Simulation summary

We ran RPBE on the V<sub>Li</sub><sup>0</sup> defect in ordered Na<sub>0.5</sub>Li<sub>0.5</sub>NbO<sub>3</sub> (#146) (40 atoms/cell) and found that its net spin magnetisation per cell is 0.956 μB and its largest on-site spin moment is 0.077 μB.

We ran r²SCAN on the H<sub>i</sub><sup>0</sup> defect in half-Heusler titanium cobalt antimonide (24 atoms/cell) (remark: doubtful: the moment doesn't fit the electron count, so bands are partly filled on this k-mesh) and found that its net spin magnetisation per cell is 0.774 μB and its largest on-site spin moment is 0.135 μB.

We ran r²SCAN+rVV10 on the Bi<sub>Sn</sub> defect (site 2 of 2) in ordered Sn<sub>0.75</sub>Ge<sub>0.25</sub>O<sub>2</sub> (#71) (substituted fraction x = 1/6) (remark: doubtful) and found that its net spin magnetisation per cell is 0.111 μB and its largest on-site spin moment is 0.019 μB.

We ran HSE on C substituting for N (site 5 of 6) in YSc3Al2N6 (P3m1) (5.56% C) (remark: doubtful) and found that its net spin magnetisation per cell is 0.333 μB and its largest on-site spin moment is 0.119 μB.

We ran r²SCAN on N substituting for O (site 2 of 4) in HfZr2TiO8 (P2) (1 in 32) and found that its net spin magnetisation per cell is 1 μB and its largest on-site spin moment is 0.624 μB.

When the Al<sub>Ge</sub> defect in α-cristobalite germanium oxide (substituted fraction x = 1/8) is calculated with PBE+D3, the net spin magnetisation per cell is 1 μB and the largest on-site spin moment is 0.121 μB.

When I substituting for Se (site 1 of 3) in In4Se3S (P3m1) (1 in 12) is calculated with PBE+D3(BJ) (remark: doubtful), the net spin magnetisation per cell is 0.112 μB and the largest on-site spin moment is 0.005 μB.

When Sb substituting for Si (site 2 of 2) in alpha-Si3N4 (P31c) (1 in 12) is calculated with PBE+D3(BJ), the net spin magnetisation per cell is 1 μB and the largest on-site spin moment is 0.136 μB.

When the Cl<sub>O</sub> defect (site 4 of 6) in Mg<sub>3</sub>GaAlO<sub>6</sub> (#160) (substituted fraction x = 1/24) is calculated with HSE (remark: doubtful), the net spin magnetisation per cell is 1 μB.

When In substituting for Ge in GeS2 (Ibam) (under -2.4% of biaxial strain in the (001) plane, 1 in 12) is calculated with rVV10 (remark: doubtful: the moment doesn't fit the electron count, so bands are partly filled on this k-mesh), the net spin magnetisation per cell is 0.757 μB and the largest on-site spin moment is 0.065 μB.

We ran HSE06+D3(BJ)-ATM on the Al<sub>i</sub><sup>0</sup> defect in w-aluminium nitride (biaxially strained by +1% in the (0001) plane, cell of 36 atoms) (remark: doubtful) and found that its net spin magnetisation per cell is 1 μB.

When a neutral Li interstitial in K2BrCl (P4/mmm) (32-atom cell) is calculated with r²SCAN (remark: doubtful), the net spin magnetisation per cell is 0.001 μB and the largest on-site spin moment is 0.000 μB.